Computed values

RPBE//rev-vdW-DF2 predicts that TiF$_{3}$ adsorbed on the Al-terminated Al$_{3}$Ti(110) surface (remark: the same calculation in rev-vdW-DF2 missed its lab check) has an adsorption energy (negative if bound) of -1.56 eV and a formation energy (against Ti(s), HF(g) and H2(g)) of -4.93 eV.
r²SCAN+rVV10 gives H2S adsorbed on amorphous HfO2 with 6.7 F per nm² (coverage 0.84 per nm², intact) (remark: not checked against measurements; one small patch, and a learned potential made the glass; the surface is metastable, as it has a lower form) an adsorption energy (negative if bound) of -0.89 eV.
rev-vdW-DF2//r²SCAN+rVV10 gives SiMe4 adsorbed on 4H-SiC(0001), with one OH on each top Si atom (molecularly adsorbed at 1.02 per nm²) (remark: not checked against measurements; an idealized termination) an adsorption energy (negative if bound) of -0.31 eV.
r²SCAN+rVV10 predicts that Si$_{2}$H$_{6}$ on amorphous Si$_{3}$N$_{4}$ bearing NH$_{2}$ and NH at 4.3 and 4.3 per nm², respectively (molecularly adsorbed at 0.86 per nm²) (remark: not checked against measurements; one small patch, and a learned potential made the glass; the surface is metastable, as it has a lower form) has an adsorption energy (negative if bound) of -0.49 eV.
r²SCAN+rVV10//rev-vdW-DF2 gives the C$_{2}$H$_{2}$ adsorbate on Mo(110) (remark: the same calculation in rev-vdW-DF2 missed its lab check) an adsorption energy (negative if bound) of -4.46 eV and a formation energy (against CH4(g) and H2(g)) of 0.44 eV.
optB88-vdW//rev-vdW-DF2 predicts that SiF$_{3}$N(CH$_{3}$)$_{2}$/NiSi(111) with mixed Ni/Si termination (remark: the same calculation in rev-vdW-DF2 missed its lab check) has an adsorption energy (negative if bound) of -0.72 eV and a formation energy (against CH4(g), NH3(g), SiH4(g), HF(g) and H2(g)) of -3.50 eV.
RPBE-D3//r²SCAN+rVV10 predicts that SiH$_{4}$ adsorbed on silanol-terminated α-quartz SiO$_{2}$(0001), 9.7 geminal Si–OH nm⁻² (molecularly adsorbed at 0.70 per nm²) (remark: the same calculation in r2SCAN+rVV10 missed its lab check) has an adsorption energy (negative if bound) of -0.18 eV.
vdW-DF2 predicts that atomic F adsorbed on bare CoSi2(111), ending in a Si-Co-Si trilayer (adsorbate surface density 0.91 × 10¹⁸ m⁻²) (remark: not checked against measurements) has an adsorption energy (negative if bound) of -4.80 eV and an adsorption energy (against half a free F2 molecule) of -3.88 eV.
HSE06-D3//r²SCAN+rVV10 gives BiPh3 adsorbed on hydroxylated α-Al2O3(0001), with 15.3 bridging OH per nm² (molecularly adsorbed at 0.73 per nm²) (remark: not checked against measurements) an adsorption energy (negative if bound) of -1.38 eV.
optB88-vdW//rev-vdW-DF2 gives Ru(acac)2(CO)2 adsorbed on Ru(0001) precovered with 3.8 NH per nm² (1.59 nm² cell, acac: acetylacetonate) (remark: the same calculation in rev-vdW-DF2 missed its lab check on clean surfaces) an adsorption energy (negative if bound) of -2.27 eV and a change in adsorption energy from the clean surface (positive if weaker) of 0.49 eV.
optB88-vdW//rev-vdW-DF2 predicts that SiH3CH3 adsorbed on Si-terminated C49-TiSi2(021) (axes a < c < b) (remark: the same calculation in rev-vdW-DF2 missed its lab check) has an adsorption energy (negative if bound) of -0.35 eV and a formation energy (against CH4(g), SiH4(g) and H2(g)) of -0.11 eV.
rev-vdW-DF2 gives CH3 adsorbed on Al-terminated RuAl(100) precovered with 7.4 CH3 per nm² (1.07 nm² cell) (remark: this method missed its lab check on clean surfaces; the layer rearranges into a higher form than its reference, and a lower one may exist) an adsorption energy (negative if bound) of -1.50 eV and a change in adsorption energy from the clean surface (positive if weaker) of 0.85 eV.
vdW-DF2 gives NH adsorbed on bare Cu(111) (coverage 1.14 per nm², intact) (remark: the same calculation in r2SCAN+rVV10 missed its lab check) an adsorption energy (negative if bound) of -3.38 eV.
RPBE-D3//r²SCAN+rVV10 predicts that NH3 adsorbed on bare bixbyite In2O3(111) (coverage 0.56 per nm², intact) has an adsorption energy (negative if bound) of -0.85 eV.
rev-vdW-DF2//r²SCAN+rVV10 predicts that HfF$_{4}$ on Si(100)-(2×1) where every dimer carries one OH on one atom and one H on the other, the OH always on the same side of the row (molecularly adsorbed at 0.85 per nm²) (remark: not checked against measurements) has an adsorption energy (negative if bound) of -1.28 eV.
r²SCAN+rVV10//rev-vdW-DF2 gives CH$_{2}$CHCHCH$_{2}$ on Al-terminated θ-CuAl$_{2}$(001) (remark: the same calculation in rev-vdW-DF2 missed its lab check) an adsorption energy (negative if bound) of -1.95 eV and a formation energy (against CH4(g) and H2(g)) of 3.39 eV.